DFT results

According to HISS, O interstitial in an amorphous In-Ga mixed oxide (In:Ga = 3:1 by moles of metal) (peroxide site, bond lengths at q = 0: O(1)–Ga 2.07 Å, O(1)–In 2.25 and 2.61 Å, O(2)–In 2.05 and 2.19 Å) (remark: a learned potential made the glass; not checked against measurements, and a related check on crystals missed; one site in one model) has a transition level below conduction band (0/-2) of 1.01 eV and a transition level above valence band (0/-2) of 2.21 eV. At the harmonic transition-state theory on RPBE//rev-vdW-DF2 level, the reaction Al(C2H5)3* + ScBr3* → Al(C2H5)3Br* + ScBr2* on Al/Sc-terminated Al3Sc(111) (remark: the saddle is only one stage's, and another may be higher; DFT didn't follow the whole path) shows a log10 of the forward rate constant in s⁻¹ (200 °C, per site at unit coverages) of -3.2, a log10 of the forward rate constant in s⁻¹ (300 °C, per site at unit coverages) of -0.7, a log10 of the forward rate constant in s⁻¹ (400 °C, per site at unit coverages) of 1.1 and a log10 of the backward rate constant in s⁻¹ (300 °C, per site at unit coverages) of 5.9.